DFT-PBE run on Au3In [Pmmn], (100) surface, 4.7 Å film finished: calculated bandgap energy = 0.00 eV
HSE06@PBE run on monoclinic SnPtS₂Se₂ [C2/m], two-dimensional (2D) nanosheet, 1-layer finished: calculated bandgap energy = 1.46 eV
DFT-HSE06 run on trigonal Zn₂STe(11-20) surface [P3m1], 4.0 Å thick finished: calculated bandgap energy = 3.91 eV [experiment: bulk ZnS0.5Te0.5 (alloy): band gap 2.36 eV]
DFT-HSE06 run on trigonal ZrSSe [P-3m1], two-dimensional (2D) nanosheet, number of layers: 2 finished: calculated bandgap energy = 1.25 eV [experiment: ZrSSe (P-3m1): band gap 1.46 eV (single crystal, n-type, approximate)]
revPBE run on monoclinic SnGeO₄ [C2] finished: calculated bandgap energy = 2.44 eV
revPBE run on w-BN [P63mc], (11-20) surface, 12.7 Å film finished: calculated bandgap energy = 4.07 eV [experiment: bulk BN (h-BN, P63/mmc): band gap 6.1 eV]
HSE06@PBE run on tetragonal Ga₄AlAs₅ [I-4] finished: calculated bandgap energy = 1.45 eV [experiment: Al0.2Ga0.8As (alloy, F-43m): band gap 1.76 eV (film, low temperature, -400 mV bias, photocurrent onset)]
PBE0@PBE run on cubic GaN finished: calculated bandgap energy = 3.37 eV [experiment: band gap 3.3 eV (zincblende, low temperature)]
DFT-PBEsol run on zinc-blende ZnS [F-43m] finished: calculated bandgap energy = 2.09 eV [experiment: band gap 3.8 eV (sphalerite, p-type)]
HSE06@PBE run on orthorhombic GeSi₃(110) surface [Pmma], H-terminated 6.9 Å slab finished: calculated bandgap energy = 2.53 eV
DFT-HSE06 run on Hf₄P₂Se₃SCl₂, two-dimensional (2D) nanosheet finished: calculated bandgap energy = 0.79 eV
HSE06@PBE run on hexagonal CaFCl(11-20) surface [P6₃/mmc], 3.9 Å thick finished: calculated bandgap energy = 7.42 eV
SCAN run on monoclinic SnSb₂Te₄ [C2/m] finished: calculated bandgap energy = 0.00 eV
PBEsol+D3(BJ) run on monoclinic InAlO₃(001) surface [C2/m], 11.7 Å thick finished: calculated bandgap energy = 0.85 eV
WC run on scotlandite (PbSO₃) finished: calculated bandgap energy = 3.18 eV
HSE06@PBE run on trigonal Ga₃P₂As(11-20) surface [P3m1], 7.8 Å thick finished: calculated bandgap energy = 1.74 eV